First-principles data

Q: What does DFT (r2SCAN) give for the (10-10) surface of Nb2V3Fe [P63/mmc] (8.6 Å film)?
A: The specific surface energy is 2.9 J m⁻².